First-principles data

r2SCAN run on LaP₃O₉ (Cc) finished: average Bader volume of La = 19.9 Å³, average Bader volume of P = 2.9 Å³, average Bader volume of O = 18.2 Å³
r2SCAN run on LaIr₂Zn₅ (Immm) finished: average Bader volume of La = 21.8 Å³, average Bader volume of Ir = 23.2 Å³, average Bader volume of Zn = 15.0 Å³
r2SCAN run on Cu5Au6Ga (Immm) finished: imaginary part of the dielectric constant due to interband transitions at 0.5 eV = 60, imaginary part of the dielectric constant due to interband transitions at 0.75 eV = 33, imaginary part of the dielectric constant due to interband transitions at 1 eV = 13, imaginary part of the dielectric constant due to interband transitions at 1.25 eV = 6.5, imaginary part of the dielectric constant due to interband transitions at 1.5 eV = 3.9, imaginary part of the dielectric constant due to interband transitions at 2 eV = 4.7
r2SCAN shifted to the HSE06 gap + spin-orbit coupling run on KPbBiBr₆ (P-31c) finished: refractive index at 589 nm (E ⊥ c) = 2.26, n (E ∥ c, λ = 589 nm) = 2.21
r2SCAN run on Hf₂WMn₃ (R-3m) finished: imaginary part of the dielectric constant due to interband transitions at 0.5 eV = 46, imaginary part of the dielectric constant due to interband transitions at 0.75 eV = 38, imaginary part of the dielectric constant due to interband transitions at 1 eV = 32, imaginary part of the dielectric constant due to interband transitions at 1.25 eV = 29, imaginary part of the dielectric constant due to interband transitions at 1.5 eV = 34, imaginary part of the dielectric constant due to interband transitions at 2 eV = 29
GW (G0W0 from r2SCAN) run on Mo2Se3S (P-6m2) finished: calculated VBM–CBM gap = 0.78 eV
HSE06 run on Co(O₂)F₄ (P-1) finished: maximum magnitude of the atomic-sphere moment μ(Co) = 2.95 Bohr magnetons, maximum magnitude of the atomic-sphere moment μ(O) = 0.37 Bohr magnetons
r2SCAN run on BaYMg₆ (P-6m2) finished: bulk modulus K = 31 GPa